Simulation summary

## Er5Ni2In (I4/mcm)
r2SCAN results
average volume per atom: 23.6 Å³ per atom

## monoclinic Ba2LaAg5Se6(10-1) surface (C2/m, No. 12)
r2SCAN+rVV10 results
surface energy σ: 0.58 J/m²

## Ba16GeO17 (P21/m)
r2SCAN+rVV10 results
formation energy from the elements: -2.75 eV/atom

## MgP3Te (P21)
r2SCAN+rVV10 results
density: 3.09 g/cm3
energy relative to the most stable decomposition products: 45 meV/atom
cohesive energy of the solid: 3.36 eV/atom

## SbNOF8 (P1), no spin
r2SCAN+rVV10 results
computed band gap: 2.84 eV

## tetragonal Ti2Nb2Te (P4/nmm, No. 129)
r2SCAN+rVV10 results
shear elastic modulus: 29 GPa
Young's modulus (Y): 76 GPa

## monoclinic Tl2LuSc5Te10 (Pm, No. 6)
r2SCAN results
max. principal κL (300 K, BTE, r2SCAN): 0.69 W/mK

## Cu24OTe16 (Pmm2)
r2SCAN results
net magnetic moment μ: 0.00 μ_B/atom